Computed values

compound & space group & method & result \\
\hline
LaTcNiSi2 & I-4m2 & r²SCAN & interband ε2 (0.5 eV) 42; interband ε2 (0.75 eV) 26; interband ε2 (1 eV) 18; interband ε2 (1.25 eV) 20; interband ε2 (1.5 eV) 22; interband ε2 (2 eV) 16 \\
TaNb2Pd & Cmmm & r²SCAN & plasma frequency 5.79 eV; rms Fermi velocity 5.24 ×10⁵ m/s; resistivity times mean free path 8.30 ×10⁻¹⁶ Ω m²; lowest plasma frequency 4.69 eV; highest plasma frequency 6.95 eV; resistivity times mean free path along best axis 5.67 ×10⁻¹⁶ Ω m² \\
ScHfAu6 & Pmm2, #25 & r²SCAN & interband ε2 (0.5 eV) 85; interband ε2 (0.75 eV) 39; interband ε2 (1 eV) 26; interband ε2 (1.25 eV) 21; interband ε2 (1.5 eV) 19; interband ε2 (2 eV) 14 \\
CaYAu2 & P4/mmm, #123 & r²SCAN & mean Bader charge (Ca) 1.39 e; mean Bader charge (Y) 1.75 e; mean Bader charge (Au) -1.57 e \\
KAuNpTe3 & Cmcm, #63 & r2SCAN+rVV10 & electron mass (along a) 2.1 m_e; electron mass (along c) 4.2 m_e; electron mass (along b) 9.6 m_e \\
AuZn3Ga & P21, #4 & r²SCAN & interband ε2 (3 eV) 13; interband ε2 (5 eV) 2.8 \\
LiSc2RuO6 & P21/c, #14 & r²SCAN & volume 10 Å³ per atom \\
Mg2In5 & I4/mmm, #139 & r²SCAN & mean Bader basin volume (Mg) 8.4 Å³; mean Bader basin volume (In) 32.1 Å³ \\
TlNpSe2Cl & P21/m, #11 & HSE06 & theoretical least direct gap 1.86 eV \\
zinc bis(trifluoromethanesulfonyl)imide (ZnC4N2S4O8F12) & P21/c, #14 & r2SCAN+rVV10 & electron mass (along b) 6.0 m_e; electron mass (at 5° from the normal to the bc plane) 22 m_e; electron mass (at 5° from c) 37 m_e \\
Ta3S4 & C2/m, #12 & r²SCAN & electrons per atom (filled shells, Ta 5d) 4.0; band centre from the Fermi level (filled shells, Ta 5d) -3.40 eV; electrons per atom (filled shells, S 3p) 4.5; band centre from the Fermi level (filled shells, S 3p) -5.05 eV \\
Li4Ca2MgSi2N6 & C2/m, #12 & r²SCAN & electron mass (along b) 0.37 m_e; electron mass (at 8° from the normal to the bc plane) 1.1 m_e; electron mass (at 8° from c) 3.2 m_e \\
Y4RhSeS2 & P2/m, #10 & r²SCAN & bulk modulus 79 GPa \\
yaroshevskite (Cu9V4O18Cl2) & - & r2SCAN+U & magnetisation 0.079 T \\
Y2GeSi2 & Immm & r²SCAN & electrons per atom (filled shells, Si 3p) 2.9; band centre from the Fermi level (filled shells, Si 3p) -2.92 eV \\
KLi2BO3 & Pnma & r²SCAN & elastic constant (C44) 20.9 GPa; elastic constant (C55) 38.4 GPa; elastic constant (C66) 22.0 GPa \\